DFT results

Crystal & Symmetry & System & Theory & Calculated smallest direct gap [eV] \\
\hline
orthorhombic gallium aluminum phosphide Ga$_3$AlP$_4$ & Amm2 & +1% biaxial strain parallel to (001) & PW91 & 1.475 \\
Ag3PbP7 & P21/m & - & HSE06@PBE & 1.321 \\